Computed values

BaCuSO (space group Pmmm), -1.5% uniaxial strain along [001] by r2SCAN meta-GGA -> atomic volume 20 Å³/atom